At the GGA-PBEsol level, Fe2Zn2OTe3 [P2221] shows a unit cell dimension a of 5.314 Å, a b of 11.92 Å and a c lattice constant of 5.330 Å.
At the RPA@r2SCAN level, MgCd3O4 [Pmmm] (remark: doubtful: it includes the strain energy of another functional's geometry) shows a formation energy of -1.66 eV atom⁻¹.
At the r²SCAN level, Mg2Cd3Se2Te3 [Imm2] shows a directional harmonic mean hole mass ⟨1/m_h*⟩⁻¹ of 0.367 m_e.
According to GGA-PBEsol, a neutral N vacancy defect in Mn2FeC6N6 [P-31m] (cell size N_atoms = 30) has a mean outward NN displacement Δr around the defect of -0.167 Å and a maximum change in position of a host atom of 1.106 Å.